Simulation summary

Calculations on electrons in Zn3TeSe2 (Cc) with r2SCAN with spin–orbit coupling yield a thermopower at 300 K for a doping level of 1e+18 cm⁻³ of -229 μV K⁻¹, a thermopower at 300 K for a doping level of 1e+19 cm⁻³ of -79 μV K⁻¹ and a thermopower at 300 K for a doping level of 1e+20 cm⁻³ of -22 μV K⁻¹.

With HSE06 with spin–orbit coupling, we obtain for holes in Ca1 H1 K3 O8 P2 (C2/m, No. 12) a thermopower at 300 K for a doping level of 1e+18 cm⁻³ of 675 μV K⁻¹, a thermopower at 300 K for a doping level of 1e+19 cm⁻³ of 477 μV K⁻¹, a thermopower at 300 K for a doping level of 1e+20 cm⁻³ of 281 μV K⁻¹ and a thermopower at 300 K for a doping level of 1e+21 cm⁻³ of 114 μV K⁻¹.

With r2SCAN with spin–orbit coupling, we obtain for free carriers (electrons) in Mg2 O1 Se1 (Pmmn, No. 59) a thermopower at 300 K for a doping level of 1e+18 cm⁻³ of -328 μV K⁻¹, a thermopower at 300 K for a doping level of 1e+19 cm⁻³ of -155 μV K⁻¹ and a thermopower at 300 K for a doping level of 1e+20 cm⁻³ of -75 μV K⁻¹.

With HSE06 with spin–orbit coupling, we obtain for holes in C₁₁H₁₆N₂O₆Zn (P1, No. 1) a thermopower at 300 K for a doping level of 1e+18 cm⁻³ of 687 μV K⁻¹, a thermopower at 300 K for a doping level of 1e+19 cm⁻³ of 488 μV K⁻¹, a thermopower at 300 K for a doping level of 1e+20 cm⁻³ of 293 μV K⁻¹ and a thermopower at 300 K for a doping level of 1e+21 cm⁻³ of 105 μV K⁻¹.

With HSE06 with spin–orbit coupling, we obtain for holes in ZrNI (zirconium nitride iodide) (R3̄m, No. 166) a thermopower at 300 K for a doping level of 1e+18 cm⁻³ of 432 μV K⁻¹, a thermopower at 300 K for a doping level of 1e+19 cm⁻³ of 240 μV K⁻¹, a thermopower at 300 K for a doping level of 1e+20 cm⁻³ of 84 μV K⁻¹ and a thermopower at 300 K for a doping level of 1e+21 cm⁻³ of 20 μV K⁻¹.

Calculations on holes in As2 O8 Sr1 Zr1 (C2/m, No. 12) with HSE06 with spin–orbit coupling yield a thermopower at 300 K for a doping level of 1e+18 cm⁻³ of 756 μV K⁻¹, a thermopower at 300 K for a doping level of 1e+19 cm⁻³ of 557 μV K⁻¹, a thermopower at 300 K for a doping level of 1e+20 cm⁻³ of 359 μV K⁻¹ and a thermopower at 300 K for a doping level of 1e+21 cm⁻³ of 162 μV K⁻¹.

Calculations on free carriers (electrons) in antiferrodistortive strontium titanate with r2SCAN with spin–orbit coupling yield a thermopower at 300 K for a doping level of 1e+18 cm⁻³ of -612 μV K⁻¹, a thermopower at 300 K for a doping level of 1e+19 cm⁻³ of -414 μV K⁻¹, a thermopower at 300 K for a doping level of 1e+20 cm⁻³ of -226 μV K⁻¹ and a thermopower at 300 K for a doping level of 1e+21 cm⁻³ of -83 μV K⁻¹.

With r2SCAN with spin–orbit coupling, we obtain for free carriers (electrons) in Al4 Ba1 Ca1 O8 (P3̄1m, No. 162) a thermopower at 300 K for a doping level of 1e+18 cm⁻³ of -379 μV K⁻¹, a thermopower at 300 K for a doping level of 1e+19 cm⁻³ of -191 μV K⁻¹ and a thermopower at 300 K for a doping level of 1e+20 cm⁻³ of -56 μV K⁻¹.

Calculations on holes in NbOF₃ (niobium oxytrifluoride) (Cmcm, No. 63) with HSE06 with spin–orbit coupling yield a thermopower at 300 K for a doping level of 1e+18 cm⁻³ of 651 μV K⁻¹, a thermopower at 300 K for a doping level of 1e+19 cm⁻³ of 453 μV K⁻¹, a thermopower at 300 K for a doping level of 1e+20 cm⁻³ of 260 μV K⁻¹ and a thermopower at 300 K for a doping level of 1e+21 cm⁻³ of 89 μV K⁻¹.

With HSE06 with spin–orbit coupling, we obtain for holes in As4 Cd1 In2 Si1 (I4̄2m, No. 121) a thermopower at 300 K for a doping level of 1e+18 cm⁻³ of 449 μV K⁻¹, a thermopower at 300 K for a doping level of 1e+19 cm⁻³ of 264 μV K⁻¹, a thermopower at 300 K for a doping level of 1e+20 cm⁻³ of 121 μV K⁻¹ and a thermopower at 300 K for a doping level of 1e+21 cm⁻³ of 44 μV K⁻¹.

With r2SCAN with spin–orbit coupling, we obtain for holes in BaScF5 (C2/c) (remark: The holes are so heavy that they may hop rather than move in bands, which the calculation assumes) a thermopower at 300 K for a doping level of 1e+18 cm⁻³ of 817 μV K⁻¹, a thermopower at 300 K for a doping level of 1e+19 cm⁻³ of 619 μV K⁻¹, a thermopower at 300 K for a doping level of 1e+20 cm⁻³ of 420 μV K⁻¹ and a thermopower at 300 K for a doping level of 1e+21 cm⁻³ of 222 μV K⁻¹.

Calculations on holes in LiMgPdSn-type TiFeCoAl with r2SCAN with spin–orbit coupling (remark: The undoped crystal's own electrons and holes change the coefficient by 10 μV/K or more up to 10¹⁹ per cm³ at 600 K and up to 10²⁰ at 900 K, and the second set's often at heavier doping and lower temperature too. Those values hang on the gap, and on giving electrons and holes the same relaxation time. HSE06 gives these bands a gap of 1.43 eV) yield a thermopower at 300 K for a doping level of 1e+18 cm⁻³ of 525 μV K⁻¹, a thermopower at 300 K for a doping level of 1e+19 cm⁻³ of 329 μV K⁻¹, a thermopower at 300 K for a doping level of 1e+20 cm⁻³ of 146 μV K⁻¹ and a thermopower at 300 K for a doping level of 1e+21 cm⁻³ of 39 μV K⁻¹.

With r2SCAN with spin–orbit coupling, we obtain for holes in AlV3O9 (C2/c) (remark: The holes are so heavy that they may hop rather than move in bands, which the calculation assumes) a thermopower at 300 K for a doping level of 1e+18 cm⁻³ of 754 μV K⁻¹, a thermopower at 300 K for a doping level of 1e+19 cm⁻³ of 556 μV K⁻¹, a thermopower at 300 K for a doping level of 1e+20 cm⁻³ of 357 μV K⁻¹ and a thermopower at 300 K for a doping level of 1e+21 cm⁻³ of 152 μV K⁻¹.

With r2SCAN with spin–orbit coupling, we obtain for free carriers (electrons) in Ca1 La1 N1 S1 (R3m, No. 160) a thermopower at 300 K for a doping level of 1e+18 cm⁻³ of -563 μV K⁻¹, a thermopower at 300 K for a doping level of 1e+19 cm⁻³ of -366 μV K⁻¹, a thermopower at 300 K for a doping level of 1e+20 cm⁻³ of -179 μV K⁻¹ and a thermopower at 300 K for a doping level of 1e+21 cm⁻³ of -51 μV K⁻¹.

Calculations on holes in Ba3 Ir1 La1 O6 (R3̄c, No. 167) with HSE06 with spin–orbit coupling (remark: The holes are so heavy that they may hop rather than move in bands, which the calculation assumes) yield a thermopower at 300 K for a doping level of 1e+18 cm⁻³ of 751 μV K⁻¹, a thermopower at 300 K for a doping level of 1e+19 cm⁻³ of 553 μV K⁻¹, a thermopower at 300 K for a doping level of 1e+20 cm⁻³ of 354 μV K⁻¹ and a thermopower at 300 K for a doping level of 1e+21 cm⁻³ of 148 μV K⁻¹.

Calculations on holes in Si1 Te4 Zn2 (I4̄2m, No. 121) with HSE06 with spin–orbit coupling yield a thermopower at 300 K for a doping level of 1e+18 cm⁻³ of 516 μV K⁻¹, a thermopower at 300 K for a doping level of 1e+19 cm⁻³ of 320 μV K⁻¹, a thermopower at 300 K for a doping level of 1e+20 cm⁻³ of 141 μV K⁻¹ and a thermopower at 300 K for a doping level of 1e+21 cm⁻³ of 41 μV K⁻¹.

Calculations on free carriers (electrons) in F6 K3 N1 O3 Si1 (P6₃/mmc, No. 194) with r2SCAN with spin–orbit coupling (remark: The electrons are so heavy that they may hop rather than move in bands, which the calculation assumes) yield a thermopower at 300 K for a doping level of 1e+18 cm⁻³ of -689 μV K⁻¹, a thermopower at 300 K for a doping level of 1e+19 cm⁻³ of -491 μV K⁻¹, a thermopower at 300 K for a doping level of 1e+20 cm⁻³ of -295 μV K⁻¹ and a thermopower at 300 K for a doping level of 1e+21 cm⁻³ of -112 μV K⁻¹.

Calculations on free carriers (electrons) in Ba3 Ca1 O6 Sn2 (P3̄m1, No. 164) with r2SCAN with spin–orbit coupling yield a thermopower at 300 K for a doping level of 1e+18 cm⁻³ of -505 μV K⁻¹, a thermopower at 300 K for a doping level of 1e+19 cm⁻³ of -310 μV K⁻¹, a thermopower at 300 K for a doping level of 1e+20 cm⁻³ of -144 μV K⁻¹ and a thermopower at 300 K for a doping level of 1e+21 cm⁻³ of -67 μV K⁻¹.

Calculations on holes in Sr2Sb2O2S3 (C2/m) with r2SCAN with spin–orbit coupling yield a thermopower at 300 K for a doping level of 1e+18 cm⁻³ of 468 μV K⁻¹, a thermopower at 300 K for a doping level of 1e+19 cm⁻³ of 273 μV K⁻¹, a thermopower at 300 K for a doping level of 1e+20 cm⁻³ of 106 μV K⁻¹ and a thermopower at 300 K for a doping level of 1e+21 cm⁻³ of 43 μV K⁻¹.

With HSE06 with spin–orbit coupling, we obtain for holes in Al1 Sc1 Se3 (Ama2, No. 40) a thermopower at 300 K for a doping level of 1e+18 cm⁻³ of 462 μV K⁻¹, a thermopower at 300 K for a doping level of 1e+19 cm⁻³ of 269 μV K⁻¹, a thermopower at 300 K for a doping level of 1e+20 cm⁻³ of 104 μV K⁻¹ and a thermopower at 300 K for a doping level of 1e+21 cm⁻³ of 28 μV K⁻¹.

Calculations on holes in As3 Bi1 S6 (P2₁/m, No. 11) with r2SCAN with spin–orbit coupling (remark: The undoped crystal's own electrons and holes change the coefficient by 10 μV/K or more up to 10¹⁹ per cm³ at 900 K, and the second set's often at heavier doping and lower temperature too. Those values hang on the gap, and on giving electrons and holes the same relaxation time. r2SCAN usually makes a gap too narrow. HSE06 gives these bands a gap of 1.26 eV) yield a thermopower at 300 K for a doping level of 1e+18 cm⁻³ of 577 μV K⁻¹, a thermopower at 300 K for a doping level of 1e+19 cm⁻³ of 380 μV K⁻¹, a thermopower at 300 K for a doping level of 1e+20 cm⁻³ of 189 μV K⁻¹ and a thermopower at 300 K for a doping level of 1e+21 cm⁻³ of 28 μV K⁻¹.

With HSE06 with spin–orbit coupling, we obtain for holes in O2 S1 Sc1 Y1 (P4mm, No. 99) a thermopower at 300 K for a doping level of 1e+18 cm⁻³ of 663 μV K⁻¹, a thermopower at 300 K for a doping level of 1e+19 cm⁻³ of 467 μV K⁻¹, a thermopower at 300 K for a doping level of 1e+20 cm⁻³ of 285 μV K⁻¹ and a thermopower at 300 K for a doping level of 1e+21 cm⁻³ of 135 μV K⁻¹.

With r2SCAN with spin–orbit coupling, we obtain for holes in antifluorite sodium sulfide a thermopower at 300 K for a doping level of 1e+18 cm⁻³ of 784 μV K⁻¹, a thermopower at 300 K for a doping level of 1e+19 cm⁻³ of 586 μV K⁻¹, a thermopower at 300 K for a doping level of 1e+20 cm⁻³ of 390 μV K⁻¹ and a thermopower at 300 K for a doping level of 1e+21 cm⁻³ of 205 μV K⁻¹.

With HSE06 with spin–orbit coupling, we obtain for free carriers (electrons) in MgMo₂O₇ (magnesium dimolybdate) (P2₁, No. 4) (remark: The electrons are so heavy that they may hop rather than move in bands, which the calculation assumes) a thermopower at 300 K for a doping level of 1e+18 cm⁻³ of -702 μV K⁻¹, a thermopower at 300 K for a doping level of 1e+19 cm⁻³ of -504 μV K⁻¹, a thermopower at 300 K for a doping level of 1e+20 cm⁻³ of -307 μV K⁻¹ and a thermopower at 300 K for a doping level of 1e+21 cm⁻³ of -119 μV K⁻¹.